triclinic C9H11ClN2O in P-1 | r2SCAN+rVV10 | n(C 2p) per atom summed over filled states 2.8 | barycentre of the filled part of the C 2p band referenced to the valence band edge E_v -5.11 eV | n(H 1s) per atom summed over filled states 0.6 | barycentre of the filled part of the H 1s band referenced to the valence band edge E_v -6.70 eV | n(O 2p) per atom summed over filled states 5.0 | barycentre of the filled part of the O 2p band referenced to the valence band edge E_v -4.42 eV
orthorhombic La2CuGe6 in Amm2 | r2SCAN | n(Ge 4s) per atom summed over filled states 1.4 | normalized first moment of the occupied Ge 4s projected density of states about E_F -8.45 eV | n(Ge 4p) per atom summed over filled states 2.7 | normalized first moment of the occupied Ge 4p projected density of states about E_F -3.01 eV
monoclinic Ca2InVO6 in P2_1/c | r2SCAN | n(In 5s) per atom summed over filled states 0.5 | barycentre of the filled part of the In 5s band referenced to the valence band edge E_v -5.23 eV | n(In 5p) per atom summed over filled states 0.7 | barycentre of the filled part of the In 5p band referenced to the valence band edge E_v -3.22 eV | n(V 3d) per atom summed over filled states 2.8 | barycentre of the filled part of the V 3d band referenced to the valence band edge E_v -3.33 eV
rhombohedral Mo3Mn3Si2 in R32 | r2SCAN | n(Mo 4d) per atom summed over filled states 5.4 | normalized first moment of the occupied Mo 4d projected density of states about E_F -2.89 eV | n(Mn 3d) per atom summed over filled states 5.8 | normalized first moment of the occupied Mn 3d projected density of states about E_F -2.56 eV | n(Si 3p) per atom summed over filled states 3.0 | normalized first moment of the occupied Si 3p projected density of states about E_F -4.24 eV
hexagonal Y3NiGa5 in P-62m | r2SCAN | n(Y 4d) per atom summed over filled states 2.1 | normalized first moment of the occupied Y 4d projected density of states about E_F -2.37 eV | n(Ni 3d) per atom summed over filled states 8.8 | normalized first moment of the occupied Ni 3d projected density of states about E_F -2.11 eV | n(Ga 4s) per atom summed over filled states 1.0 | normalized first moment of the occupied Ga 4s projected density of states about E_F -6.80 eV
monoclinic La6Bi3Sb2Se in C2/m | r2SCAN+rVV10 | n(La 5d) per atom summed over filled states 2.0 | n(La 4f) per atom summed over filled states 0.2 | normalized first moment of the occupied La 4f projected density of states about E_F -1.73 eV | n(Bi 6s) per atom summed over filled states 1.6 | normalized first moment of the occupied Bi 6s projected density of states about E_F -10.63 eV | n(Bi 6p) per atom summed over filled states 3.7
orthorhombic YAu2Si in Cmcm | r2SCAN | n(Y 4d) per atom summed over filled states 2.2 | normalized first moment of the occupied Y 4d projected density of states about E_F -2.99 eV | n(Au 5d) per atom summed over filled states 9.6 | normalized first moment of the occupied Au 5d projected density of states about E_F -5.26 eV | n(Si 3p) per atom summed over filled states 3.3 | normalized first moment of the occupied Si 3p projected density of states about E_F -3.68 eV
cubic MnCoRuSn in F-43m | r2SCAN | n(Mn 3d) per atom summed over filled states 5.6 | normalized first moment of the occupied Mn 3d projected density of states about E_F -2.88 eV | n(Co 3d) per atom summed over filled states 7.9 | normalized first moment of the occupied Co 3d projected density of states about E_F -2.16 eV | n(Ru 4d) per atom summed over filled states 7.7 | normalized first moment of the occupied Ru 4d projected density of states about E_F -2.48 eV
tetragonal ZrPd12Bi3 in P4/mmm | r2SCAN | n(Bi 6p) per atom summed over filled states 3.0 | normalized first moment of the occupied Bi 6p projected density of states about E_F -4.60 eV
Na2NiF5 in C2/c | r2SCAN+U | n(Ni 3d) per atom summed over filled states 7.9 | barycentre of the filled part of the Ni 3d band referenced to the valence band edge E_v -2.80 eV | n(F 2p) per atom summed over filled states 5.7 | barycentre of the filled part of the F 2p band referenced to the valence band edge E_v -2.21 eV
triclinic C6H20CuMnO16 in P-1 | r2SCAN+U+rVV10 | n(C 2p) per atom summed over filled states 2.2 | barycentre of the filled part of the C 2p band referenced to the valence band edge E_v -6.25 eV | n(O 2p) per atom summed over filled states 4.9 | barycentre of the filled part of the O 2p band referenced to the valence band edge E_v -4.59 eV
PdVTe4 in Cm | r2SCAN+rVV10 | n(Pd 4d) per atom summed over filled states 9.2 | normalized first moment of the occupied Pd 4d projected density of states about E_F -3.98 eV | n(V 3d) per atom summed over filled states 3.9 | normalized first moment of the occupied V 3d projected density of states about E_F -1.80 eV | n(Te 5s) per atom summed over filled states 1.9 | normalized first moment of the occupied Te 5s projected density of states about E_F -11.52 eV
orthorhombic calcium pyrotantalate in Cmcm | r2SCAN | n(Ta 5d) per atom summed over filled states 2.4 | barycentre of the filled part of the Ta 5d band referenced to the valence band edge E_v -3.84 eV | n(O 2p) per atom summed over filled states 5.0 | barycentre of the filled part of the O 2p band referenced to the valence band edge E_v -2.32 eV
monoclinic Ca3Au2Sn4 in C2/m | r2SCAN | n(Au 5d) per atom summed over filled states 9.7 | normalized first moment of the occupied Au 5d projected density of states about E_F -5.25 eV | n(Sn 5s) per atom summed over filled states 1.6 | normalized first moment of the occupied Sn 5s projected density of states about E_F -7.97 eV | n(Sn 5p) per atom summed over filled states 3.3 | normalized first moment of the occupied Sn 5p projected density of states about E_F -3.26 eV
ZrMo2Al4 in I4/mmm | r2SCAN | n(Zr 4d) per atom summed over filled states 3.1 | normalized first moment of the occupied Zr 4d projected density of states about E_F -2.02 eV | n(Mo 4d) per atom summed over filled states 5.5 | normalized first moment of the occupied Mo 4d projected density of states about E_F -2.45 eV | n(Al 3p) per atom summed over filled states 2.2 | normalized first moment of the occupied Al 3p projected density of states about E_F -3.39 eV
monoclinic Sn2PO4 in C2 | r2SCAN+rVV10 | n(O 2p) per atom summed over filled states 5.0 | normalized first moment of the occupied O 2p projected density of states about E_F -5.61 eV
orthorhombic ScZnGaGe in Pmmm | r2SCAN | n(Ga 4p) per atom summed over filled states 2.4 | normalized first moment of the occupied Ga 4p projected density of states about E_F -3.78 eV | n(Ge 4s) per atom summed over filled states 1.5 | normalized first moment of the occupied Ge 4s projected density of states about E_F -8.73 eV | n(Ge 4p) per atom summed over filled states 3.0 | normalized first moment of the occupied Ge 4p projected density of states about E_F -3.55 eV
monoclinic BaPt2Sn2 in C2/m | r2SCAN | n(Sn 5p) per atom summed over filled states 2.9 | normalized first moment of the occupied Sn 5p projected density of states about E_F -3.09 eV
Ca5Ni17Ge8 in Amm2 | r2SCAN | n(Ni 3d) per atom summed over filled states 8.9 | normalized first moment of the occupied Ni 3d projected density of states about E_F -1.97 eV | n(Ge 4s) per atom summed over filled states 1.5 | normalized first moment of the occupied Ge 4s projected density of states about E_F -9.58 eV | n(Ge 4p) per atom summed over filled states 3.4 | normalized first moment of the occupied Ge 4p projected density of states about E_F -3.85 eV
tetragonal Ho2Au2Sn in P4_2/mnm | r2SCAN | n(Ho 5d) per atom summed over filled states 2.2 | normalized first moment of the occupied Ho 5d projected density of states about E_F -2.93 eV | n(Au 5d) per atom summed over filled states 9.5 | normalized first moment of the occupied Au 5d projected density of states about E_F -5.39 eV | n(Sn 5s) per atom summed over filled states 1.5 | normalized first moment of the occupied Sn 5s projected density of states about E_F -7.54 eV
monoclinic Y3AgSn3 in C2/m | r2SCAN | n(Sn 5p) per atom summed over filled states 3.1 | normalized first moment of the occupied Sn 5p projected density of states about E_F -2.62 eV
garnet-type Sr3Sc2Ge3O12 | r2SCAN | n(O 2p) per atom summed over filled states 5.1 | barycentre of the filled part of the O 2p band referenced to the valence band edge E_v -1.63 eV
monoclinic La2Au2As3 in C2/m | r2SCAN | n(La 5d) per atom summed over filled states 2.0 | n(La 4f) per atom summed over filled states 0.2 | normalized first moment of the occupied La 4f projected density of states about E_F -2.06 eV | n(Au 5d) per atom summed over filled states 9.6 | normalized first moment of the occupied Au 5d projected density of states about E_F -4.83 eV | n(As 4s) per atom summed over filled states 1.6
Zr4ZnAlN2 in P-6m2 | r2SCAN | n(N 2p) per atom summed over filled states 4.0 | normalized first moment of the occupied N 2p projected density of states about E_F -5.21 eV
orthorhombic FeGaGe in Fddd | r2SCAN | n(Ge 4s) per atom summed over filled states 1.5 | normalized first moment of the occupied Ge 4s projected density of states about E_F -8.50 eV | n(Ge 4p) per atom summed over filled states 2.6 | normalized first moment of the occupied Ge 4p projected density of states about E_F -4.21 eV
monoclinic La3RuIn in P2_1/m | r2SCAN | n(In 5s) per atom summed over filled states 1.2 | normalized first moment of the occupied In 5s projected density of states about E_F -5.45 eV | n(In 5p) per atom summed over filled states 2.3 | normalized first moment of the occupied In 5p projected density of states about E_F -1.34 eV
Ti3SnC in Cmcm | r2SCAN | n(Ti 3d) per atom summed over filled states 2.9 | normalized first moment of the occupied Ti 3d projected density of states about E_F -1.96 eV | n(Sn 5s) per atom summed over filled states 1.4 | normalized first moment of the occupied Sn 5s projected density of states about E_F -8.12 eV | n(Sn 5p) per atom summed over filled states 3.2 | normalized first moment of the occupied Sn 5p projected density of states about E_F -3.00 eV
orthorhombic La2Nb3O8S2 in Pnnm | r2SCAN | n(La 5d) per atom summed over filled states 1.1 | barycentre of the filled part of the La 5d band referenced to the valence band edge E_v -4.92 eV | n(La 4f) per atom summed over filled states 0.2 | barycentre of the filled part of the La 4f band referenced to the valence band edge E_v -4.08 eV | n(Nb 4d) per atom summed over filled states 2.7 | barycentre of the filled part of the Nb 4d band referenced to the valence band edge E_v -5.44 eV
ScHfFeNi in P4mm | r2SCAN | n(Ni 3d) per atom summed over filled states 8.8 | normalized first moment of the occupied Ni 3d projected density of states about E_F -2.27 eV
rhombohedral CrTi3S8 in R-3m | r2SCAN+rVV10 | n(Cr 3d) per atom summed over filled states 4.7 | normalized first moment of the occupied Cr 3d projected density of states about E_F -2.15 eV | n(Ti 3d) per atom summed over filled states 2.6 | n(S 3p) per atom summed over filled states 4.5 | normalized first moment of the occupied S 3p projected density of states about E_F -2.62 eV
triclinic C11H12Cl3NO3 in P-1 | r2SCAN+rVV10 | n(C 2p) per atom summed over filled states 2.6 | barycentre of the filled part of the C 2p band referenced to the valence band edge E_v -4.72 eV | n(H 1s) per atom summed over filled states 0.7 | barycentre of the filled part of the H 1s band referenced to the valence band edge E_v -5.43 eV | n(O 2p) per atom summed over filled states 4.6 | barycentre of the filled part of the O 2p band referenced to the valence band edge E_v -3.82 eV
monoclinic MoSbOF9 in P2_1/c | r2SCAN+rVV10 | n(O 2p) per atom summed over filled states 4.3 | barycentre of the filled part of the O 2p band referenced to the valence band edge E_v -1.37 eV | n(F 2p) per atom summed over filled states 5.5 | barycentre of the filled part of the F 2p band referenced to the valence band edge E_v -1.84 eV